Simulation summary

According to rev-vdW-DF2, Al(C₂H₅)₂(acac) on Al/Ir-terminated IrAl(110) (acac: acetylacetonate) (remark: a bond is so stretched that an adsorbate may be little more than its pieces) has a zero-point energy change on adsorption of 0.03 eV, a net Bader charge on the adsorbate of -0.84 e, a work function change on adsorption (one adsorbate per 1.79 nm²) of -0.64 eV and a highest harmonic wavenumber of the adsorbate of 3028 cm-1.
At the r2SCAN on r2SCAN+rVV10 geometries level, a C atom (bonded to 3 H and Al; one of 2 alike) of gaseous chlorodimethylaluminium (AlMe2Cl) (isolated molecule) shows a Bader charge of C (ground state) of -0.74 e and a Bader charge of C (with the core hole, counting its charge) of -1.41 e.
At the detailed balance with unit sticking on optB88-vdW//rev-vdW-DF2 level, AlHI₂* on Al-terminated Al₃Ti(110) (remark: the same calculation in rev-vdW-DF2 missed its lab check on binding energies) shows a log10 of the desorption rate constant in s⁻¹ (200 °C) of -5.9, a log10 of the desorption rate constant in s⁻¹ (300 °C) of -1.9 and a log10 of the desorption rate constant in s⁻¹ (400 °C) of 0.9.
According to r2SCAN + Boltzmann transport with a constant mean free path, D023-Ga₃Zr (No. 139) (r2SCAN structure) (remark: this method missed its lab check; so anisotropic that a polycrystal's value can lie far from the mean) has an apparent carrier density from the size of the mean Hall coefficient at 295 K of 5.38 ×10²² cm⁻³ and a Hall mobility at 295 K per nm of mean free path of 0.631 cm²/(V s).
At the CCSD(T)//ωB97X-D3(BJ) level, the gas-phase dissociative electron attachment e⁻ + Me2O → CH2OMe⁻ (rearranged) + H (parent molecule: dimethyl ether) (remark: not checked against measurements) shows a thermochemical threshold energy at 0 K of 2.26 eV.
At the DFT (PBEsol) level, perovskite SrTiO3 with 1 Ba for Sr in 4 formula units ((111) film at +2% biaxial strain, space group Pm, pseudocubic axes a ≤ b ≤ c, single domain at 0 K and fixed strain) (remark: the same calculation in r2SCAN+rVV10 missed its lab check; for one orientation of the dopants; the cell is polar, so this may be a frozen ferroelectric's response; omits the quantum motion that keeps real SrTiO3 non-polar) shows a permittivity between fields of ±1 MV/cm (normal to the film) of 72.7, a polarization induced by 1 MV/cm (normal to the film, in the stiffer sense) of 6.18 μC/cm² and an energy density stored at 1 MV/cm (normal to the film, in the stiffer sense) of 3.11 J/cm³.
According to rev-vdW-DF2//r2SCAN+rVV10, the reaction O-GaMe2* + H → O-GaMe(CH2)* + H2 (hydrogen abstraction by a radical; following O-H* + GaMe3 → O-GaMe2* + CH4; the grafted Ga is bonded to one O and one OH of the surface) on α-cristobalite SiO₂(101) with a single-silanol density of 4.9 nm⁻² (1.63 nm² cell) (remark: not checked against measurements) has an activation barrier (from the adsorbed state) of 0.16 eV, a transition-state energy (relative to the separated reactants) of 0.14 eV, a reverse barrier (from an intermediate) of 0.37 eV and an overall barrier (largest rise from any state to a later one, desorption included) of 0.16 eV.
According to HSE06 on r2SCAN geometries, an O atom (bonded to 2 In and 2 Ga at 1.85 to 2.52 Å) in amorphous phase of InGaZnO₄ (3 K/ps quench) (defect-free, quenched sample 4) (remark: such values missed their lab check; a learned potential made the glass; the sign means little, as η is near 1) has a quadrupole coupling C_Q of ¹⁷O of 2.24 MHz.
According to r2SCAN-D4//PBE0-D3(BJ), the gas-phase reaction Rh(allyl)(CO)2 + H2 → RhH(CO)2 + propene (remark: not checked against measurements) has a reaction enthalpy at 298 K of 115.4 kJ/mol.
At the r2SCAN ΔSCF on r2SCAN+rVV10 geometries level, a C atom (bonded to 3 H and C) of intact adsorbed EtI on hydroxylated monoclinic HfO2(-111), with 2.3 terminal OH and 2.3 bridging OH per nm² (coverage 0.76 per nm²) (remark: its lab check passed, but had no case like this) shows a core-level C 1s binding energy (from the vacuum level of the adsorbate-free surface, calibrated to one measured line) of 290.17 eV.
According to B3LYP-D4/C-PCM, aqueous Si(CH3)(OH)2-OSi(OH)3 (before any attack on the bond shown by the dash) has a Si-O distance (bond to the leaving group) of 1.644 Å.
According to ωB97M-V//ωB97X-D3(BJ), gaseous Ir(OMe)⁺ (cation of: methoxoiridium) has a ground-state spin multiplicity of 4.
At the ωB97M-V//ωB97X-D3(BJ) level, the gas-phase ion-pair formation e⁻ + MoCp(NH2) → Mo(NH2)⁺ + Cp⁻ + e⁻ (remark: not checked against measurements) shows a thermochemical threshold energy at 0 K of 8.83 eV.
According to RPBE, Ta solute at the Σ5(210)[001] STGB in fcc Ir (one solute atom per 0.83 nm²) (remark: only its sign in r2SCAN was checked against measurements; the fracture surfaces are metastable) has a Rice-Wang change in the work of separation per solute atom (negative if embrittling) (solute at its most stable site on either fracture surface) of -0.13 eV.
At the r2SCAN+rVV10//rev-vdW-DF2 level, gaseous TiC9ClH21O3 in the saturated vapor over solid Ti2(OiPr)6Cl2 (molecular crystal, space group P43212, 4 formula units per primitive cell) (remark: the same calculation in rev-vdW-DF2 missed its lab check on differences between like compounds; melting and decomposition are ignored; a very soft mode may overstate the entropy and pressure) shows a mole fraction (at the temperature where the vapor pressure is 1 Torr) of 1.
According to HSE06 on r2SCAN+rVV10 geometries, wurtzite GaN with Sc on 50% of the cation sites (stress-free, one quasi-random Ga24Sc24N48 cell, lowest unconstrained path found for polarization reversal in 48 formula units) has a calculated band gap (at the transition state) of 2.80 eV.
According to ωB97M-V/SMD//B3LYP-D4 with 12 explicit outer waters, aqueous C4H5NO4²⁻ (singlet; ligand, in any protonation state: iminodiacetate) (remark: a structure keeps a stray imaginary mode) has a mean total intrinsic atomic orbital charge on the outer waters of -0.74 e.
At the PBE0-D3(BJ)//ωB97X-D3(BJ) level, the gas-phase dissociative ionization e⁻ + AlF3(NCMe) → AlF3⁺ + MeCN + 2 e⁻ (NCMe: acetonitrile) (remark: not checked against measurements) shows a thermochemical threshold energy at 0 K of 15.34 eV.
According to RPBE, the hcp Ru(0001)/CsCl-type RuSi(110) interface (listed from the bottom up, matched at 15:8 surface cells, strained by up to 0.8%, close-packed rows parallel) (remark: the same calculation in r2SCAN missed its lab check; an idealized interface) has a work of adhesion (between the lower Ru and the upper RuSi) of 3.40 J/m².
According to a mean-field microkinetic model on RPBE//rev-vdW-DF2 (worse than guessing on published processes), thermal ALD of TiSi2 on Si-terminated C54-TiSi2(111) from Ti(CH3)Cl3, then SiH4 (doses: 10 Pa for 2 s then 100 Pa for 10 s, with 5 s purges) (remark: this model missed its lab check; the model has no sink for the precursor's carbon, so any that stays limits growth; saturation is unsure, as dense layers rebuild the surface; no growth of TiSi2; that may be false, as this functional puts deposition too far uphill) has a net Si growth per cycle (400 °C) of 0.00 atoms/nm² and a net Ti growth per cycle (400 °C) of 0.00 atoms/nm².
According to r2SCAN meta-GGA, an O atom (bonded to 1 Ga and 2 Zn; to 2 Ga and 2 Zn without the defect; 2.83 Å from the defect) at interstitial H (charge -1; as a hydroxyl; nearest metals Zn at 2.3 Å, Zn at 2.4 Å, Ga at 2.6 Å, Ga at 2.6 Å and Ga at 2.9 Å) in amorphous gallium zinc oxide with an atomic Ga:Zn ratio of 1:2 (remark: such values missed their lab check; a learned potential made the glass; metals trap two of the electrons, and in HSE06 such forms are almost never as stable as charge +1) has a quadrupole coupling C_Q of ¹⁷O of -3.69 MHz and a field-gradient asymmetry η of 0.28.
At the r2SCAN+rVV10//rev-vdW-DF2 level, the dissociation of adsorbed Ni(CH₂CHCH₂) into adsorbed Ni(CH₂CHCH) and H on Al(CH₃)-precovered Al/Ni-terminated NiAl(110) (6.4 Al(CH₃)/nm²) (0.94 nm² cell) (remark: the same calculation in rev-vdW-DF2 missed its lab check on clean surfaces' barriers; the layer rearranges into a higher form than its reference, and a lower one may exist) shows an activation barrier from the adsorbed reactant of 1.18 eV and an energy of the transition state less that on the clean surface, both relative to the gas of 0.16 eV.
At the r2SCAN+rVV10 level, a shorted capacitor of polar (Pca21) Hf0.5Zr0.5O2 (001) between RuAl(110) electrodes (6 cation planes thick, ordered alloy, CsCl-type RuAl strained to fit the film, abrupt single-domain model, polarization counted from cubic fluorite, planes counted from the interface that the polarization points away from) (remark: not checked against measurements) shows an out-of-plane polar cation-anion offset in cation plane 2 of 0.28 Å, an out-of-plane polar cation-anion offset in cation plane 3 of 0.29 Å, an out-of-plane polar cation-anion offset in cation plane 4 of 0.29 Å and an out-of-plane polar cation-anion offset in cation plane 5 of 0.30 Å.
At the rev-vdW-DF2 level, *AlBrCl₂ → *AlCl₂ + *Br on the Al/Sc-terminated Al₃Sc(111) facet (remark: this method puts whole depositions too far uphill) shows a reaction energy (each species adsorbed separately) of -0.20 eV.
According to B2GP-PLYP-D3(BJ)//ωB97X-D3(BJ), the gas-phase ion-pair formation e⁻ + In(NMe2)3 → In(NMe2)2⁺ + NMe2⁻ + e⁻ (remark: not checked against measurements; a ground state's spin is unsure) has a thermochemical threshold energy at 0 K of 8.20 eV.
At the RPBE on r2SCAN geometries level, Rh on Ni's site in amorphous Ni50Ta50 (mean over sites) (remark: not checked against measurements; a learned potential made the glass; only 2 sites gave a value; sites were chosen for an easy hop of the host's atom) shows a binding energy to a neighbouring Ni vacancy (positive if they attract) of 0.22 eV and a barrier to hop into a neighbouring Ni vacancy of 1.37 eV.
According to rev-vdW-DF2, EtCp/CoSi(100) (Co/Si-terminated) (1.17 nm² cell) has a work function (3.4 per nm²) of 4.15 eV, a mean Bader charge per adsorbate (3.4 per nm²) of -0.49 e, a work function (4.3 per nm²) of 3.93 eV, a mean Bader charge per adsorbate (4.3 per nm²) of -0.52 e, a work function (5.1 per nm²) of 3.81 eV and a mean Bader charge per adsorbate (5.1 per nm²) of -0.43 e.
At the PBEsol ΔSCF on HSE06 geometries level, an In atom (bonded to 5 O at 2.08 to 2.20 Å; 2.2 Å from the defect's centre; 2.4 Å into the amorphous In3GaZn2O8 from the interface) at an O vacancy (charge 0; 1.6 Å into the amorphous In3GaZn2O8 from the interface) in a stack of amorphous In₃GaZn₂O₈ capped with amorphous HfO₂ (remark: atoms' shifts narrowly missed their lab check; one small model of the interface) shows a core-level In 3d binding-energy shift (relative to the same atom without the defect) of -0.04 eV, an initial-state part of the In 3d shift (relative to the same atom without the defect) of 0.44 eV and a final-state (screening) part of the In 3d shift (relative to the same atom without the defect) of -0.48 eV.
According to r2SCAN-D4//ωB97X-D3(BJ), the gas-phase dissociative electron attachment e⁻ + NbF4Cl → NbF4⁻ + Cl (remark: not checked against measurements) has a thermochemical threshold energy at 0 K of 2.54 eV.
At the r2SCAN molecular dynamics level, the recoil ejection of H from the surface of initially adsorbate-free Ru(0001) slab with H added at an areal density of 1.3 nm⁻² (kick along the outward normal to the H atom, which has 3 H-Ru bonds to the surface and is outermost, 0.76 nm² cell at 0 K, one trajectory after a recoil of 3.067 eV) shows a kinetic energy of the H along the normal (at 2.29 fs) of 2.52 eV, a kinetic energy of the H along the normal (at 5 fs) of 1.49 eV, a kinetic energy of the H along the normal (at 8.83 fs) of 0.62 eV, a kinetic energy of the H along the normal (at 13.66 fs) of 0.30 eV and a kinetic energy of the H along the normal (at 22.12 fs) of 0.14 eV.
At the DD-RSH-CAM level, Hᵢ in rhombohedral NbLiO₃ (No. 161) (remark: a lower state may be missing; not checked against measurements) shows a highest stable charge of 1 e.
At the DD-RSH-CAM level, interstitial Ru in GeAsSe (Pnna) (remark: a lower state may be missing; this method missed its lab check on levels) shows a zero phonon line (electron capture at charge +1) of 1.49 eV, a relaxation energy (electron capture at charge +1) of 0.40 eV, a mean phonon energy (electron capture at charge +1) of 16 meV, a classical barrier to nonradiative capture (electron capture at charge +1) of 0.76 eV, an emission peak if radiative (electron capture at charge +1) of 1.10 eV and an emission width at 300 K (electron capture at charge +1) of 0.34 eV.